Simulation summary

Task: estimate the r2SCAN+rVV10 result for benzaldehyde adsorbed on clean (111) surface of copper (0.88 nm² cell).
Answer: shortest distance from the molecule's O to the surface's Cu 2.02 Å, shortest distance from the molecule's C to the surface's Cu 2.16 Å, elongation of the molecule's most stretched O-C bond on adsorption 6 % and net Bader charge of the adsorbed molecule -0.62 e